HSE06 run on orthorhombic SnZnAsP (#24) finished: largest principal value of the lattice thermal conductivity tensor at 300 K (HSE06, phonon BTE) = 23.41 W/(m K)
HSE06 run on cubic InCo4CuS8 (#216) finished: largest principal value of the lattice thermal conductivity tensor at 300 K (HSE06, phonon BTE) = 14.27 W/(m K)